Calculated properties

perovskite-phase SrTiO₃ with C occupying 1 of the Ti sites in 4 formula units, stress-free, space group P1, pseudocubic axes a ≤ b ≤ c
functional: r²SCAN+rVV10
remark: not checked against measurements; the cell is polar, so this may be a frozen ferroelectric's response; omits the quantum motion that keeps real SrTiO3 non-polar; includes local shifts around the defects
polarization estimated from nominal ionic charges: 54.3 μC/cm²